{"formula": "Cu", "sg": "Fm-3m", "case": "Mg-B pair (Mg on Cu's site and interstitial B), 108-site supercell, 2.90 Å apart, sharing 3 host neighbours, B beside 6 Cu", "xc": "DFT (r2SCAN)", "change in the relaxation volume on pairing [Å³]": 0.8, "largest displacement of a host atom [Å]": 0.24, "Bader charge of Mg [e]": 1.54, "shortest Mg-Cu distance [Å]": 2.60, "displacement of Mg off the lattice site [Å]": 0.06, "Bader charge of B [e]": -0.30}